When CaY3 (space group R-3m, no. 166) is calculated with r²SCAN, the ρλ along the worst axis is 33.5 ×10⁻¹⁶ Ω m².
When La2Ga3Si (space group Fmmm, no. 69) is calculated with r²SCAN, the ρλ along the worst axis is 29.5 ×10⁻¹⁶ Ω m².
When BaAu4Bi2 (space group I4/mmm, no. 139) is calculated with r2SCAN+rVV10, the ρλ along the worst axis is 15.4 ×10⁻¹⁶ Ω m².
We ran r2SCAN+rVV10 on CuAs2Se (space group P3m1, no. 156) and found that its ρλ along the worst axis is 30.1 ×10⁻¹⁶ Ω m².
We ran r²SCAN on La6Ge2Si (space group Immm) and found that its ρλ along the worst axis is 69.6 ×10⁻¹⁶ Ω m².
When VPd4Al (space group P4/mmm, no. 123) is calculated with r²SCAN, the ρλ along the worst axis is 21.7 ×10⁻¹⁶ Ω m².
When La5Ni2Sn (space group I4/mcm, no. 140) is calculated with r²SCAN, the ρλ along the worst axis is 33.9 ×10⁻¹⁶ Ω m² and the spin polarization of the current is -5 %.
When Pd6Cu5Si (space group Cmmm, no. 65) is calculated with r²SCAN, the ρλ along the worst axis is 20.7 ×10⁻¹⁶ Ω m².